Computed values

Crystal & Space group & System & Theory & Remark & Result \\
\hline
Ni2La2I & P-6m2, hexagonal & - & r2SCAN+rVV10 & - & volume per atom 25.6 A^3/atom \\
PbSe2 (lead diselenide) & I4/mcm, tetragonal & - & r2SCAN+rVV10 & - & mass density 7.56 g/cm³; decomposition energy ΔE_d (compound minus competing phases) 31 meV/atom; atomization energy per atom 3.25 eV/atom; density of states at the Fermi energy 0.01 per eV per atom \\
NaSnBr3 & R3c & - & r2SCAN+rVV10 & without LO-TO splitting & highest phonon wavenumber at q = 0 (without LO–TO splitting) 176 cm^-1 \\
ZrGeSb & Pnma & wavelength: 633, thickness: 10 & GGA-PBEsol & - & chroma √(a*² + b*²) 4; fraction of incident solar radiation absorbed by a flat surface 49 %; T_vis (10 nm film) 19 %; width of the photon-energy interval showing hyperbolic behaviour 0.00 eV \\